Simulation summary

compound & symmetry & method & reflectance at 450 nm [%] & reflectance at 550 nm [%] & reflectance at 633 nm [%] & reflectance at 650 nm [%] \\
\hline
intermetallic BaIn3Bi & I4mm & r²SCAN+rVV10 & 59 & 59 & 61 & 60 \\
Sc6Te2S & C2/m & r2SCAN & 38 & 46 & 48 & 49 \\
HfTa2Si (hafnium tantalum silicide) & Cmcm & r2SCAN & 51 & 51 & 54 & 54 \\
intermetallic V3Ru3Pt2 & Pmmm & r2SCAN & 66 & 65 & 65 & 64 \\
intermetallic SrZrRh2 & P4/mmm & r2SCAN & 41 & 44 & 50 & 51 \\
AgSnGe2Se4 & Fmm2 & r2SCAN & 54 & 50 & 50 & 50 \\
SrRhCuSb2 (strontium rhodium copper antimonide) & P4/nmm & r2SCAN & 29 & 31 & 49 & 50 \\
Sr4Se3 (strontium selenide) & R-3m & r²SCAN+rVV10 & 11 & 18 & 13 & 13 \\
LaAuTe (lanthanum gold telluride) & P4/nmm & r²SCAN+rVV10 & 39 & 47 & 45 & 46 \\
Fe3Co2 & R-3m & r2SCAN & 51 & 49 & 53 & 54 \\
intermetallic Y2PdZn & P4/mmm & r2SCAN & 36 & 42 & 48 & 50 \\
Sc3Zn4Ge2 (scandium zinc germanide) & P-62m & r2SCAN & 54 & 54 & 52 & 52 \\